A neutral Ga-on-P antisite (site 1 of 6) in Ga7P6As (space group R3m) (42-atom cell, from the pure elements) was studied in PET-MAD-S 1.6 (machine-learned potential), where its formation energy equals 2.59 eV.
Within r2SCAN+rVV10, a neutral S vacancy in Ti3CoS6 (space group R-3) (30-atom cell, from the pure elements) (remark: doubtful: it includes the strain energy of another functional's geometry) is found to have a formation energy of 3.32 eV.
Within mBEEF, a V_Ir⁰ center in strontium iridium silicide SrIr2Si2 (space group I4/mmm, no. 139) (25-atom supercell, elemental reference states) (remark: doubtful: it includes the strain energy of another functional's geometry) is found to have a formation energy of 2.36 eV.
Within HSE, a V_Bi⁰ center in potassium bismuth selenide KBiSe2 (space group R3m, no. 160) (28-atom supercell, elemental reference states) (remark: doubtful: it includes the strain energy of another functional's geometry) is found to have a formation energy of 5.00 eV.
Within PET-OMAD-S (machine-learned potential), a neutral Te vacancy (site 1 of 6) in Hg7SeTe6 (space group Cm) (42-atom cell, from the pure elements) is found to have a formation energy of 1.51 eV.
Within MACE-MPA-0 (machine-learned potential), a neutral Sn vacancy (site 1 of 4) in ZrMn6GaSn5 (space group P-6m2) (39-atom cell, from the pure elements) is found to have a formation energy of 1.79 eV.
Within PET-OMat-S (machine-learned potential), a V_Si⁰ center (next to 3 Ge and 1 Si) in Si2GeSn (space group P-3m1, no. 164) (32-atom supercell, elemental reference states) is found to have a formation energy of 2.45 eV.
A neutral Ag vacancy (site 1 of 4) in Sr3Ag8Sn (space group Cm) (36-atom cell, from the pure elements) was studied in PET-MAD-S 1.6 (machine-learned potential), where its formation energy equals 0.32 eV.
An In_Sc⁰ center (site 2 of 2) in scandium indium aluminum nitride Sc2InAl2N5 (space group Imm2, no. 44) (50-atom supercell, elemental reference states) was studied in MACE-MPA-0 (machine-learned potential), where its formation energy equals 4.80 eV.
A Pd_Ga⁰ center (site 1 of 3) in Ba2Pt3PdGa4 intermetallic (space group C222, no. 21) (30-atom supercell, elemental reference states) was studied in PET-MAD-S 1.6 (machine-learned potential), where its formation energy equals 0.62 eV.
Within GGA-PBEsol, a V_O⁰ center (3-fold site) in bismuth tantalate (BiTaO4) (space group Pnc2, no. 30) (24-atom supercell, elemental reference states) is found to have a formation energy of 4.48 eV.
A neutral K-on-Rb antisite in Rb2KPdF6 (space group I4/m) (30-atom cell, from the pure elements) was studied in HSE (remark: doubtful: it includes the strain energy of another functional's geometry), where its formation energy equals 0.03 eV.
Within PET-MAD-S 1.6 (machine-learned potential), a neutral Nb-on-Zr antisite in ZrNb4VN6 (space group R3) (48-atom cell, from the pure elements) is found to have a formation energy of 1.23 eV.
A Ge_i⁰ center in tin germanide SnGe11 (space group C222, no. 21) (in the tin-rich limit, using a cell of 24 atoms) was studied in LDA (remark: doubtful: it includes the strain energy of another functional's geometry), where its formation energy equals 2.91 eV.
Within r²SCAN, a V_Al⁰ center in PtNi3Al4 intermetallic (space group I4/mmm, no. 139) (32-atom supercell, elemental reference states) is found to have a formation energy of 2.40 eV.
A neutral Al-on-Sn antisite in Pt5AlSn (space group P4/mmm) (28-atom cell, from the pure elements) was studied in r²SCAN, where its formation energy equals -1.11 eV.